Al(CH3)2_ads + MoO2I2_ads → Al(CH3)2I_ads + MoO2I_ads over Mo(111) was studied in RPBE//rev-vdW-DF2 (remark: this method puts whole depositions too far uphill; a bond is so stretched that an adsorbate may be little more than its pieces; a pose with a barely broken bond is lower), where its surface reaction energy ΔE, each adsorbate in its own cell equals 0.20 eV. Within RPBE//rev-vdW-DF2, Ti(cyclo[CCHCHCHCHCH])(C6H6) adsorbed on Si/Ti-terminated C54-TiSi2(131) (axes a < b < c) (remark: the same calculation in rev-vdW-DF2 missed its lab check) is found to have a formation energy referenced to solid Ti and gas-phase CH4 and H2 of 13.42 eV. The etch step (*N)3Si(NH2) + HF(g) + HF(g) → (*N)3SiF + HF(g) + NH3(g) (HF replacing NH2, with a second HF as the proton's relay) on amorphous Si3N4 with 4.3 NH2 and 4.3 NH per nm² (at a site where one Si atom starts bonded to N at 1.73, N at 1.73, N at 1.79, N at 1.79 Å, 1.16 nm² cell) was studied in ωB97M-V//r2SCAN+rVV10 (remark: not checked against measurements; a proton is already shared or passed in the adsorbed state; one patch of a glass that a learned potential made; one site of one small amorphous model; the surface is metastable, as it has a lower form), where its ΔEco-ads of the two molecules prior to reaction (negative means binding) equals -1.63 eV. Within r2SCAN+rVV10//rev-vdW-DF2, RhCl(CO)2* → RhCl(CO)* + CO* on Rh(100) (remark: this method puts whole depositions too far uphill) is found to have a surface reaction energy ΔE, each adsorbate in its own cell of -0.36 eV. Within harmonic transition-state theory on RPBE//rev-vdW-DF2, the reaction Al(CH3)2ClI* + Cu* → Al(CH3)ClI* + Cu(CH3)* on Al/Cu-terminated θ-CuAl2(101) is found to have a log10 k_fwd (s⁻¹ per site, unit coverages) at 200 °C of -2.8, a log10 k_fwd (s⁻¹ per site, unit coverages) at 300 °C of -0.2, a log10 k_fwd (s⁻¹ per site, unit coverages) at 400 °C of 1.6 and a base-10 logarithm of the per-site reverse rate constant in s⁻¹ at 300 °C and unit coverages of 0.8. Within RPBE//rev-vdW-DF2, the reaction RhCl(CO)2* → RhCl(CO)* + CO* on Si-terminated MnP-type RhSi(011) (axes b < a < c) precovered with 12.6 H per nm² (1.58 nm² cell) (remark: the layer rearranges into a higher form than its reference, and a lower one may exist; it may split as it lands; the barrier may be too high, as the path starts above the reactants' lowest state; the saddle has no imaginary mode on a rigid slab) is found to have an activation barrier relative to the adsorbed reactant of 1.41 eV. Within harmonic transition-state theory on rev-vdW-DF2, the reaction TaCp2* + H* → Ta(Cp)* + CpH* on Si-terminated TaSi2(10-12) (remark: this method missed its lab check on barriers; the saddle is only one stage's, and another may be higher; the barrier may be far too high, as the path may not begin at the reactant's lowest pose; DFT didn't follow the whole path) is found to have a log10 k_fwd (s⁻¹ per site, unit coverages) at 200 °C of 2.4, a log10 k_fwd (s⁻¹ per site, unit coverages) at 300 °C of 4.3, a log10 k_fwd (s⁻¹ per site, unit coverages) at 400 °C of 5.6 and a base-10 logarithm of the per-site reverse rate constant in s⁻¹ at 300 °C and unit coverages of -5.0. Si on Hf's site next to a vacancy of Hf in HfSiO4 in I41/amd (charge -1, spin 1/2, about C1 symmetry, nucleus: Si with 4 O at 1.59 to 1.67 Å, part of the defect, 3.94 Å from the atom with the most spin) was studied in PBEsol on HSE06 geometries, where its Voronoi spin population of the atom equals 0.000 electrons. The reaction Sc(C2H5)* + F* + C2H6(g) → Sc(C2H5)2* + HF(g) at a top Sc atom (originally bonded to 5 F) on ScF3(100), fivefold site (1.62 nm² cell) was studied in rev-vdW-DF2//r2SCAN+rVV10 (remark: not checked against measurements; includes a rearrangement of the surface), where its reaction energy of ligand uptake equals 2.49 eV. Within HISS, amorphous indium zinc oxide (1:5 In:Zn) with one O replaced by F (Fermi level at the conduction band minimum, against ½F2 and ½O2) (remark: a learned potential made the glass; not checked against measurements) is found to have a standard deviation of the defect formation energy across sites (q = +1) of 0.47 eV. Within DD-r2SCAN, a pair made of interstitial O and P incorporated on the Si sublattice in low quartz (SiO2) (net spin 1 μB at charge 0 and 0 μB at charge -1, in a metastable form at charge 0) (remark: from an extrapolated curve; such barriers missed their lab check, and real ones can be far lower) is found to have a hole capture barrier Eb (classical, CCD, initial charge state q = -1) of 1.80 eV. Within PBEsol, Zr diffusion along the [1-210] symmetric tilt boundary with a (10-11) boundary plane in hcp Ru (remark: the same calculation in r2SCAN missed its lab check) is found to have an Em(Zr_Ru–V_Ru) along [1-210] of 2.19 eV and an Em(Zr_Ru–V_Ru) along [10-1-2] of 3.11 eV. Within r2SCAN with a full core hole, an O atom (neighbours In at 2.01 Å (which has 5 O), In at 2.08 Å (5 O), In at 2.59 Å (6 O)) in low-density a-InGaZnO4 (ρ = 5.53 g/cm³) (defect-free, quenched sample 4, 1 eV broadening, energy scale calibrated to ZnO's measured peak) (remark: not checked against measurements; a learned potential made the glass) is found to have an O K-edge XANES peak height (absolute cross section, peak 1 of 4) of 0.91 Mb, a X-ray absorption cross-section σ at the 2nd of 4 O K-edge peaks of 0.58 Mb, a σ_abs at the 3rd of 4 O K-edge peaks of 0.67 Mb and an oxygen K-edge X-ray absorption cross section at peak 4 of 4 of 0.42 Mb. Within HSE06, Al-site Zn near the a-Al2O3/a-In3GaZn2O8 interface (1.2 Å into the amorphous Al2O3 from interface 2, at a site bonded to 4 O, Fermi level at the VBM of amorphous In3GaZn2O8, against hcp Zn and fcc Al) (remark: one site in one model; a hybrid's energy for a metal is a doubtful reference; not checked against measurements) is found to have a defect formation energy in charge state +1 of 4.98 eV, a defect formation energy in charge state 0 of 5.86 eV and a defect formation energy in charge state -1 of 6.53 eV. interstitial hydrogen in amorphous indium germanium oxide (In:Ge = 5:1) (charge -1, as a hydroxyl whose O is bonded to In at 2.20 Å, In at 2.27 Å, In at 2.49 Å, with the next O 1.89 Å from H) was studied in r²SCAN (remark: a learned potential made the glass; this method's wavenumbers just missed their lab check), where its calculated harmonic O-H stretch frequency equals 3317 cm-1, its bond length d(O-H) equals 0.987 Å and its QB(H) equals 0.61 e. Within HSE06, Mo incorporated on the In sublattice in c-In2O3 (charge +1, spin 1, on the In site with 6 O at a mean 2.19 Å, about C2 symmetry, nucleus: In with 6 O at 2.13 to 2.26 Å, 3.38 Å from the atom with the most spin, mean of 2 alike) (remark: the isotropic part lacks core polarization) is found to have an indium-115 isotropic HFC constant of 108 MHz and a b(¹¹⁵In) (A∥ = a + 2b) of 2.19 MHz.